Calculated properties

Task: estimate the r²SCAN result for a Va$_\text{In}$ center in monoclinic InGaZnO$_{4}$ (IGZO) (P2/m, no. 10) (with its cations ordered, in its lowest form at each charge) (remark: not checked against measurements).
Answer: lowest principal value of the defect elastic dipole, q = -3, Fermi energy at the valence-band maximum (expansion positive) -3.1 eV, intermediate principal value of the elastic dipole tensor (positive = expansive) for charge state -3, Fermi level at the VBM 1.5 eV and largest principal elastic dipole component, q = -3, Fermi level referenced to and set at the VBM (positive sign for lattice dilation) 2.6 eV

Task: estimate the PBE0-D3(BJ)/SMD//B3LYP-D4 with no outer waters result for the complexation reaction [Co(H$_{2}$O)$_{6}$]³⁺ + C$_{2}$H$_{8}$N$_{2}$ = [Co(C$_{2}$H$_{8}$N$_{2}$)(H$_{2}$O)$_{4}$]³⁺ + 2 H$_{2}$O in water (ligand, in any protonation state: ethylenediamine) (remark: the same calculation in ωB97M-V/SMD missed its lab check; the method's mean absolute error on like measurements is 8.8 log units).
Answer: decadic logarithm of the complexation constant at 25 °C 30.4

Q: What does one-shot HSE06 on r2SCAN+rVV10 orbitals and geometries give for an unsupported 8-cation-layer HfO$_{2}$ (112) slab cleaved from the tetragonal P42/nmc phase (indexed on a 3.6 × 3.6 × 5.2 Å cell, with 3 H2O taken up on each face per 36 Å² cell) (remark: not checked against measurements; it may have no barrier to the lower form; some molecules are loosely bound and turn easily; sensitive to the arrangement of H; only metastable; the k-mesh can miss a band edge)?
A: The bulk-referenced electron affinity (average of the two surfaces) is 0.65 eV.

Q: What does B2GP-PLYP-D3(BJ)//ωB97X-D3(BJ) give for the gas-phase dissociative ionization e⁻ + SiH3SiH → Si(SiH3) + H⁺ + 2 e⁻ (remark: not checked against measurements)?
A: The thermodynamic threshold (T = 0 K) is 16.68 eV.

Q: What does transition-state theory on rev-vdW-DF2//r2SCAN+rVV10 give for the reaction AlMe2(OiPr) → AlC4H10O* + CH3* (AlMe2(OiPr) = isopropoxodimethylaluminium) at a full inhibitor layer of butanethiol (bound by BuSH → C4H9* + S* + ½ H2; 2.7 per nm²), less one molecule per cell, on bare W(110) (1.48 nm² cell, gas at 10 Pa) (remark: not checked against measurements; the product can fall back, so it assumes a further step that takes 1 s; with estimated vibrations)?
A: The log10 of net reaction events per site per second at 150 °C, disregarding competing reactions is 0.6, the log10 of net reaction events per site per second at 250 °C, disregarding competing reactions is 0.5 and the log10 of net reaction events per site per second at 350 °C, disregarding competing reactions is 0.3.

Q: What does r2SCAN+rVV10 give for the reaction Si-CH3 + H2 → Si-H + CH4 of one molecule with one Si-CH3 bond in amorphous hydrogenated silicon carbide (a-SiC:H) containing 42 at.% hydrogen (Si$_{40}$C$_{44}$H$_{60}$ model) (at one 1.89 Å bond picked for a low transition state, with the attacked Si bonded to 3 C and 1 Si, and the leaving C to 3 H and 1 Si at angles of 107°, 107° and 119° to the bond) (remark: not checked against measurements; the glass is a bond-switching model)?
A: The energy of the pre-reaction complex relative to the gas-phase molecule and the bare glass is 0.32 eV.

Task: estimate the r²SCAN result for an O atom (bonded to 2 Ga and 1 Zn; 3.84 Å from the defect) at interstitial H (charge -1; as H on metal; nearest metals Zn at 1.6 Å, Zn at 1.8 Å, Zn at 2.8 Å, Zn at 3.2 Å and Ga at 3.3 Å) in amorphous GaZnO_x (Ga/Zn = 1/2) (remark: not checked against measurements; a learned potential made the glass; usually not the lowest form at this charge; includes a lasting rearrangement of the glass; without the cell's charged background, about 0.2 eV higher per unit of positive charge; with the core hole its sign may differ).
Answer: O 1s binding energy shift without final-state effects, relative to the O average in the defect-free film 0.20 eV and initial-state O 1s core-level binding energy shift relative to the same atom in the defect-free structure -0.03 eV

Q: What does r2SCAN on r2SCAN+rVV10 geometries give for a surface Ru atom (bonded to O and 9 Ru, and to S of the adsorbate; 1.1 Å below the adsorbate-free surface's top heavy atom; one of 3 alike) beside reacted COS (split into CO (on Ru) and S (on Ru)) on (0001) face of ruthenium with 25% of its hcp hollows filled by oxygen in a 2×2 superstructure (coverage 0.99 per nm²) (remark: other products may be lower)?
A: The initial-state Bader charge of Ru (no core hole) is 0.33 e and the Ru Bader charge (core-hole state, incl. hole charge) is 0.00 e.

Task: estimate the ωB97M-V//ωB97X-D3(BJ) result for the gas-phase dissociation GeH3(NCO)⁻ → GeH2(NCO) + H⁻ (remark: not checked against measurements).
Answer: dissociation energy (T = 0 K) 2.73 eV

Task: estimate the rev-vdW-DF2 result for clean C54-TiSi$_{2}$(001) with adsorbed WF$_{6}$ (coverage 0.64 per nm², intact) (remark: not checked against measurements; the thin slab distorts; the surface is metastable, as it has a lower form; at best metastable, as a reacted form is lower in r2SCAN+rVV10).
Answer: binding energy to the surface (negative if bound) -2.84 eV

Q: What does ωB97M-V//ωB97X-D3(BJ) give for gas-phase NH3 activation by IrCl3 through oxidative addition to yield IrH(NH2)Cl3?
A: The Eckart tunnelling factor for the highest-energy transition state of the triplet pathway at 100 °C is 0.67, the Eckart tunnelling factor for the highest-energy transition state of the triplet pathway at 200 °C is 0.70, the Eckart tunnelling factor for the highest-energy transition state of the triplet pathway at 300 °C is 0.72 and the Eckart tunnelling factor for the highest-energy transition state of the triplet pathway at 400 °C is 0.75.

Q: What does PBEsol ΔSCF on HSE06 geometries give for an O atom (bonded to 1 H at 1.01 Å and 2 Si at 1.76 to 1.77 Å; 3.2 Å from the defect's centre; 0.9 Å into the amorphous SiO2 from the interface at the Si face (0001) of 4H-SiC) at a regular C-C bond (charge +2; 1.2 Å into the 4H-SiC from the interface at the Si face (0001) of 4H-SiC) in a stack of SiO2 on the polar faces of 4H-SiC (model 4) (remark: atoms' shifts narrowly missed their lab check; one small model of the interface; a bond of the stack has broken)?
A: The O 1s chemical shift from the average binding energy in the bulk-like region of the amorphous SiO$_{2}$ in the absence of the defect is 2.35 eV, the initial-state term of the O 1s XPS chemical shift, measured from the mean peak position within the amorphous SiO$_{2}$ layer of the model without the defect is 2.90 eV and the O 1s binding energy shift arising from final-state effects, relative to the average line inside the amorphous SiO$_{2}$ in the absence of the defect is -0.55 eV.